First-principles data

rhombohedral LaTa2Fe9 (space group R-3m) was studied in r2SCAN, where its NN Fe–Fe separation equals 2.39 Å, its Ta–Fe nearest-neighbor distance equals 2.80 Å and its La–Fe nearest-neighbor distance equals 2.87 Å. Within r2SCAN+rVV10, tetragonal Ba2Ag3ZnSb4 (space group P-4m2) is found to have an Ag–Sb nearest-neighbor distance of 2.73 Å, a Zn–Sb nearest-neighbor distance of 2.83 Å and a Ba–Sb nearest-neighbor distance of 3.67 Å. trigonal CsErTa6Cl18 (space group P-31c) was studied in r2SCAN+rVV10, where its Ta–Cl nearest-neighbor distance equals 2.45 Å, its Er–Cl nearest-neighbor distance equals 2.63 Å and its Cs–Cl nearest-neighbor distance equals 3.75 Å. antiperovskite Fe3SnN was studied in r2SCAN, where its Fe–N nearest-neighbor distance equals 1.96 Å and its Fe–Sn nearest-neighbor distance equals 2.77 Å.